{"compound": "tetragonal GaAlPd5Ag", "space_group": "I4mm, tetragonal", "system": "fixed MgPd5AlGa cell", "method": "AM05", "DOS near EF (about ±0.2 eV) [states/eV per atom]": 0.376}